DFT results

ferroelectric LiNbO3 (space group R3c), Sr on Li's site; HSE06 (remark: this method missed its lab check on levels); emission FWHM at 300 K for hole capture in charge state 0: 0.43 eV
ordered In0.25Al0.75P (space group P-43m), substitutional Ir on the In site, an ordered alloy; HSE06; emission FWHM at 300 K for hole capture in charge state -1: 0.29 eV
magnesium aluminum oxide spinel, substitutional Sb on the Mg site; HSE06; full width at half maximum of the emission band at 300 K for electron capture at charge +2: 0.83 eV
wurtzite BeO (space group P63mc), Re on Be's site; DD-RSH-CAM; emission FWHM at 300 K for hole capture in charge state 0: 0.89 eV